Task: estimate the r2SCAN result for monoclinic MnW3B8 [Pm].
Answer: theoretical density 10.66 g/cm3, average nearest-neighbor distance 1.909 Å, cell length a 5.182 Å, lattice parameter b 2.991 Å, unit cell dimension c 7.182 Å and β (conventional cell) 104.2 degrees

Task: estimate the vdW-DF3-opt1 result for a sheet of NbTeI3 [P2/c] (2 layers).
Answer: conduction band minimum below the vacuum level 4.74 eV